Calculated properties

| Formula | Space group | Case | Method | Remark | Result |
|---|---|---|---|---|---|
| Si2Cl6 on NiSi(111) with mixed Ni/Si termination and a dmap precoverage of 1.9 per nm² | - | 1.54 nm² cell, dmap: 1-dimethylamino-2-propoxide | RPBE//rev-vdW-DF2 | the same calculation in rev-vdW-DF2 missed its lab check on clean surfaces; the layer has a lower arrangement that the search missed; the clean surface's cell may differ in width | ΔΔE_ads vs. clean surface (positive = weaker binding) 0.03 eV |
| a-InGaZnO (In:Ga:Zn = 3:1:2) | - | O atom (of a hydroxyl; neighbours Zn at 2.00 Å (which has 4 O), In at 2.21 Å (5 O), In at 2.27 Å (6 O); H at 0.971 Å; 0.97 Å from the defect) at interstitial H (charge +1; as a hydroxyl; nearest metals Zn at 2.2 Å, Ga at 2.5 Å, In at 2.6 Å, In at 2.9 Å and In at 2.9 Å) | r2SCAN with half a core hole | such values missed their lab check; a learned potential made the glass | ΔE_onset (O K-edge XAS, relative to the same atom without the defect) 2.40 eV; shift of the intensity-weighted mean energy of the O K-edge absorption vs. the same atom with the defect absent 1.75 eV |
| free-standing rutile (P42/mnm) TiO2(110) slab with 6 cation layers | - | 2×1 in-plane supercell, bare slab, 2 Nd replacing Ti plus 1 O vacancy in a 38 Å² cell, dopants in the film's middle layers | r2SCAN on r2SCAN+rVV10 geometries | not checked against measurements | solution energy (taking up hexagonal Nd2O3 and giving off rutile TiO2) 0.544 eV per Nd; absolute change in vacuum-level offset upon doping 0.46 eV |
| GaN | - | complex formed by a vacant N site and a Ge dopant on a Ga site, overall spin moment 1 μB when the defect charge is +1, 0 μB when it is 0 | HISS | this method missed its lab check | transition level ε(+/0) measured from the VBM 2.96 eV; transition level ε(+/0) measured down from the CBM 1.10 eV |
| W(110) with 3.5 F/nm² on the terrace | - | etch step *WF5 + *F → WF6(g) (the W is an adatom, and takes F from the terrace), 1.13 nm² surface cell | rev-vdW-DF2//r2SCAN+rVV10 | not checked against measurements | reaction energy to the separated products 3.10 eV; E(adsorbed product, lowest form found) − E(reactant state) 1.37 eV; desorption energy of the gas-phase product from its most stable adsorbed configuration found 1.74 eV |
| TMS-silylated amorphous SiO2 with 2.1 O-SiMe3 and 2.1 OH per nm² | - | reacted MeCHO (turned into C3H7O (with CH3 from the slab, on Si)), adsorbed at an areal density of 0.69/nm² | r2SCAN on r2SCAN+rVV10 geometries | one small patch, and a learned potential made the glass; the surface is metastable, as it has a lower form; other products may be lower | change in the vacuum energy level from the adsorbate-free to the adsorbate-covered surface 0.07 eV |
| wurtzite ZnO | P63mc | Mn on Zn's site, neutral, 5 unpaired electrons, 1e20 defects/cm³ | HSE06 (partly with r2SCAN force constants) + T-matrix and Boltzmann transport | the same calculation in r2SCAN missed its lab check; leaves out scattering by the defect's spin or reorientation; the longest shear waves are probably too slow | mean phonon-defect scattering rate τ⁻¹ at 0.5 THz from the force-constant perturbation VK alone 0.0046 ns⁻¹; mean phonon-defect scattering rate τ⁻¹ at 1 THz from the force-constant perturbation VK alone 0.056 ns⁻¹ |
| alpha-Al2O3 | R-3c | interstitial Ni, charge +1, spin 1/2, about Ci symmetry, nucleus: Al with 6 O at 1.83 to 2.03 Å, 2.81 Å from the atom with the most spin, mean of 2 alike | hybrid DFT (HSE06) | the isotropic part lacks core polarization | isotropic ²⁷Al HFCC -1.12 MHz; axial part b of the aluminum-27 hyperfine interaction (A∥ = A_iso + 2b) 0.86 MHz |
| bond-breaking step O3* → O2* + oxygen adatom on iridium (211) with a preadsorbed CH2CHCH2 density of 1.8 nm⁻² | - | surface cell area 1.09 nm² | harmonic transition-state theory on optB88-vdW//rev-vdW-DF2 | the same calculation in rev-vdW-DF2 missed its lab check on clean surfaces' barriers; no saddle, as the path falls straight to the products | common logarithm of the rate constant of the back reaction in s⁻¹ per site, at 300 °C and unit coverages -11.4; log10(reaction probability per collision from the gas) at 300 °C, site blocking by the layer ignored 0.0 |
| periodic bulk crystal of CuCl | F-43m | etch reaction CuCl(s) + HBr(g) → CuBr(g) + HCl(g) | RPBE//r2SCAN+rVV10 | only r2SCAN+rVV10 has a lab check's verdict | total reaction energy per atom removed 1.13 eV |
| a-InGaO (In:Ga = 2:1) | - | Ga atom (with a share of the trapped electrons; neighbours O at 1.93, 1.94, 2.02 and 2.04 Å; nearest metal In at 2.80 Å; 3.29 Å from the defect) at interstitial H (charge -1; as a hydroxyl; nearest metals Ga at 2.5 Å, In at 2.7 Å, In at 2.8 Å, In at 3.0 Å and In at 3.1 Å) | DFT (r2SCAN) | such values missed their lab check; a learned potential made the glass; it may ionize in a larger cell; metals trap two of the electrons, and in HSE06 such forms are almost never as stable as charge +1; includes a lasting rearrangement of the glass; the sign means little, as η is near 1 | gallium-71 quadrupolar coupling C_Q -9.9 MHz; electric field gradient asymmetry parameter 0.75 |
| In2O3(111) (bixbyite, hydroxylated, bridging OH: 3.4 nm⁻²) | - | surface In atom (bonded to 5 O, and to N of the adsorbate; 1.6 Å below the adsorbate-free surface's top heavy atom) beside the adsorbed product of the step O-H* + SiH(NMe2)3 → O-SiH(NMe2)2* + HNMe2, adsorbed at an areal density of 0.56/nm² | HSE06 ΔSCF on r2SCAN+rVV10 geometries | its lab check passed, but had no case like this; the product may have lower forms | XPS chemical shift of In 3d5/2 from the substrate component 0.27 eV |
| clean diamond(001)-2×1 | - | neutral Ge atom on C's site, 1.01 nm² surface cell | r2SCAN+rVV10 | includes a rearrangement of the surface | top-layer Ge Bader charge 0.83 e; Bader charge of the Ge atom (in the third atomic layer (under a dimer row)) 1.78 e |
| overall reaction RuO4(g) + (4/3) SiH4(g) → Ru(s) + (4/3) SiO(g) + (8/3) H2O(g) | - | - | ωB97M-V with measured sublimation enthalpies | this method missed its lab check | ΔH(298 K) of reaction -8.05 eV |
| the reaction SiH3Cl* → SiH2Cl* + H* on Si-terminated NiSi2(111) precovered with 1.7 PF3 per nm² | - | 1.15 nm² cell | harmonic transition-state theory on r2SCAN+rVV10//rev-vdW-DF2 | the same calculation in rev-vdW-DF2 missed its lab check on clean surfaces' barriers | log10 of the forward rate constant in s⁻¹ at 200 °C 6.2; log10 of the forward rate constant in s⁻¹ at 300 °C 7.1; log10 of the forward rate constant in s⁻¹ at 400 °C 7.8; log10(reaction probability per collision from the gas) at 300 °C, site blocking by the layer ignored -5.4 |
| ZrSiO4 | I41/amd | vanadium (V, which isn't a vacancy) on Si's site | r2SCAN with HSE06 band edges | a further charge may be stable; a charge may not be stable; the carriers may be the host's own; this method missed its lab check | lowest thermodynamically stable charge state -2 e |
| Ge | - | complex formed by a substitutional S dopant and a substitutional C dopant, at the measured lattice, charge +1, C3v symmetry, local vibrational mode: the 2nd highest of 2 | DFT (r2SCAN) | - | Δω_harm (¹²C→¹³C at defect C) -10.3 1/cm |
| (111) surface of aluminum, initially bare, with 10.9 chlorine atoms added per square nanometer | - | recoil ejection of Cl from the surface, outermost Cl atom with 1 Cl-Al bond to the surface, 6.867 eV recoil along the outward surface normal, 0.83 nm² cell, 0 K, single trajectory | r2SCAN molecular dynamics | - | upward displacement of the Cl atom at 8.89 fs 0.53 Å; upward displacement of the Cl atom at 19.15 fs 1.06 Å; upward displacement of the Cl atom at 29.11 fs 1.50 Å; upward displacement of the Cl atom at 43.26 fs 2.03 Å; upward displacement of the Cl atom at 60.02 fs 2.55 Å; upward displacement of the Cl atom at 79.07 fs 3.08 Å |
| hexagonal La2O3 | - | Cr dopant on a La site, overall spin moment 5 μB when the defect charge is -2, 4 μB when it is -3 | HISS | one charge is never the lowest (negative U); the spin is unsure; it has rearranged away from the named sites; such values missed their lab check | Franck–Condon relaxation energy in charge state -2 after a vertical transition from charge state -3 0.95 eV; Huang–Rhys factor in charge state -2, starting from the geometry of charge state -3 52; energy of the effective phonon mode at charge -2, 1D configuration coordinate for the -2/-3 transition 14 meV; energy of the effective phonon mode at charge -3, 1D configuration coordinate for the -2/-3 transition 15 meV |
| the gas-phase dissociative ionization e⁻ + GeMe3Et → GeMe2Et + CH3⁺ + 2 e⁻ | - | - | CCSD(T)//ωB97X-D3(BJ) | not checked against measurements | thermochemical threshold Eth(0 K) 13.29 eV |
| gaseous Ta(CF3)Cl4 | - | name: tetrachloro(trifluoromethyl)tantalum | G0W0@ωB97X-D3(BJ)//ωB97X-D3(BJ) | not checked against measurements | binding energy of occupied level 13, counted from the highest, with levels of like energy grouped 15.7 eV; binding energy of occupied level 14, counted from the highest, with levels of like energy grouped 15.8 eV; binding energy of occupied level 15, counted from the highest, with levels of like energy grouped 16.8 eV; binding energy of occupied level 16, counted from the highest, with levels of like energy grouped 19.2 eV; binding energy of occupied level 17, counted from the highest, with levels of like energy grouped 19.9 eV; binding energy of occupied level 18, counted from the highest, with levels of like energy grouped 23.2 eV |
| a-InGaZnO (In:Ga:Zn = 5:1:3) | - | O atom (bonded to 1 Ga and 2 Zn; 3.92 Å from the defect) at interstitial H (charge -1; as a hydroxyl; nearest metals Zn at 2.6 Å, Zn at 2.6 Å, In at 2.6 Å, In at 2.6 Å and Ga at 2.7 Å) | DFT (r2SCAN) | such values missed their lab check; a learned potential made the glass; metals trap two of the electrons, and in HSE06 such forms are almost never as stable as charge +1; includes a lasting rearrangement of the glass | ¹⁷O C_Q 1.94 MHz; electric field gradient asymmetry parameter 0.56 |
| bare (0001) β-Si3N4 | - | F atom (bonded to C; F-C 1.31 Å) of intact adsorbed octafluorocyclobutane, adsorbed at an areal density of 0.67/nm² | PBEsol ΔSCF on r2SCAN+rVV10 geometries | its lab check passed, but had no case like this; the surface is metastable, as it has a lower form; at best metastable, as a reacted form is lower | F 1s BE (vs. E_vac of the adsorbate-free surface, one-point calibration to experiment) 694.62 eV |
| near-interface H interstitial in the o-Hf0.5Zr0.5O2(100)/a-Al2O3 stack | - | site in a-Al2O3 at 3.6 Å from interface no. 1, bound to 1 O in the +1 state and to 2 Al in the -1 state | DFT (r2SCAN) | one site in one model; a metastable level in HSE06; the same calculation in HSE06 missed its lab check | (0/-1) charge transition level above the VBM of orthorhombic Hf0.5Zr0.5O2 1.74 eV |
| individual Al atom on the (110) surface of V | - | - | DFT (PBEsol) | - | shortest distance to an V atom at the transition state of the lowest-barrier hop 2.49 Å; height above the topmost atom of the clean surface at the saddle point of the lowest-barrier hop 1.94 Å; Bader charge at the transition state of the lowest-barrier hop 0.02 e; magnitude of the adatom's Hirshfeld magnetic moment (spin only) at the easiest hop's transition state 0.00 μB |
| hydroxylated HfO2(-111) of the monoclinic phase, with 2.3 terminal and 2.3 bridging OH groups and 2.3 H2O per nm² | - | reaction O-H* + Si2Cl6 → O-Si(SiCl3)Cl2* + HCl (first ligand exchange; SiCl3 = trichlorosilyl), 1.31 nm² supercell | r2SCAN+rVV10 | this method missed its lab check on barriers; other bonds change too; the saddle covers only part of the step | reaction barrier measured from an intermediate 0.32 eV; ΔETS (vs. separated reactants) -0.47 eV; barrier for the reverse step from an intermediate 1.13 eV; effective activation barrier E_eff (maximum height of any state above any preceding state, desorption included) 0.85 eV |
| Sb-doped ZnTe (F-43m, 2.8×10²⁰ cm⁻³, 1.56% of Te sites substituted) | - | ordered neutral dopants, r2SCAN+rVV10 lattice parameters of the pristine host, spin-orbit coupling neglected | LAK on r2SCAN geometries | not checked against measurements; its carriers are neither clearly free nor bound | energy of the L valley above the CBM (undoped) 0.255 eV; doping-induced shift of the L valley relative to the conduction band edge -0.005 eV |
| amorphous gallium zinc oxide (5:1 Ga:Zn) with one O replaced by F | - | 4-fold O site, pre-defect distances 1.90/1.92 Å to Ga and 2.01/2.12 Å to Zn | hybrid DFT (HSE06) | a learned potential made the glass; not checked against measurements; one site in one model; includes a lasting rearrangement of the glass | Fermi level, counted upwards from the conduction band minimum, at which the ion takes two electrons and parts into a neutral O vacancy and a distant ion (charge +1) 0.37 eV |
| AlN (10-10) face with all top aluminum sites singly occupied by NH2 and all top nitrogen sites singly occupied by hydrogen | - | Cl atom (bonded to Al) of intact adsorbed AlCl3, adsorbed at an areal density of 1.08/nm² | HSE06 ΔSCF on r2SCAN+rVV10 geometries | not checked against measurements | ΔBE(Cl 2p3/2) vs. Cl bonded to Al in AlCl3(g) -4.27 eV |
| ScF3(100) at its sixfold site | - | reaction Sc* + 3 F* + 2 HCOOH(g) → Sc vacancy + ScF(HCOO)2(g) + 2 HF(g) at a top Sc atom (originally bonded to 6 F), 1.62 nm² cell | RPBE//r2SCAN+rVV10 | r2SCAN+rVV10 missed its lab check on which materials etch; includes a rearrangement of the surface; the vacancy's form may be peculiar to r2SCAN+rVV10 | total reaction energy per atom removed 4.11 eV |
| amorphous In-Ga-Zn oxide (In:Ga:Zn = 4:1:1) | - | O atom (bonded to 2 In and 1 Ga; 2.93 Å from the defect) at interstitial H (charge +1; as a hydroxyl; nearest metals In at 2.6 Å, In at 2.7 Å, In at 2.7 Å, In at 3.0 Å and In at 3.1 Å) | DFT (r2SCAN) | not checked against measurements; a learned potential made the glass; without the cell's charged background, about 0.2 eV higher per unit of positive charge; with the core hole its sign may differ | O 1s XPS binding energy shift (initial-state approximation) referenced to the mean of all O sites in the defect-free film 0.16 eV; initial-state chemical shift of the O 1s XPS binding energy from the same atom's defect-free value 0.13 eV |
| a-InGaZnO (In:Ga:Zn = 3:1:1) | - | Zn atom (neighbours O at 2.00, 2.02, 2.05 and 2.11 Å; H at 1.72 Å; nearest metal In at 2.81 Å; 1.72 Å from the defect) at interstitial H (charge -1; as H on metal; nearest metals Zn at 1.7 Å, In at 1.8 Å, Zn at 2.8 Å, Ga at 3.1 Å and In at 3.2 Å) | DFT (r2SCAN) | not checked against measurements; a learned potential made the glass; usually not the lowest form at this charge; without the cell's charged background, about 0.2 eV higher per unit of positive charge; with the core hole its sign may differ | Zn 1s XPS binding energy shift (initial-state approximation) referenced to the mean of all Zn sites in the defect-free film 0.31 eV; initial-state chemical shift of the Zn 1s XPS binding energy from the same atom's defect-free value 0.37 eV |